Compound  Space group  System  Functional  Result
ordered Mg$_{0.75}$Zn$_{0.25}$Te  P$\bar{4}$3m, No. 215  Cl$_{\mathrm{Te}}$ center, sublattice concentration 1/16  DFT-r2SCAN  unit-cell edge length a 6.378 angstrom; average distance from the dopant site to its 4 nearest neighbors 2.985 angstrom; per-atom volume change ΔV/V$_0$ 0.128 %
ordered In$_{0.4}$Ga$_{0.2}$Al$_{0.4}$Sb(11$\bar{2}$0) slab  R3m, No. 160  film thickness 4.5 Å  PET-MAD-S 1.6 (machine-learned potential)  surface energy 0.46 J m-2
ordered Sn$_{0.5}$Si$_{0.5}$O$_2$  Cmmm, No. 65  -  rigid-ion Morse (force field)  mean atomic volume 10.1 Å^3/atom
Ti$_2$Mo$_2$CN(100) slab  I$\bar{4}$m2, No. 119  film thickness 8.4 Å  DFT-PBEsol  average nearest-neighbor distance 2.009 angstrom; film thickness (nucleus to nucleus) 6.714 angstrom; minimum atomic pair distance r$_{min}$ 1.966 angstrom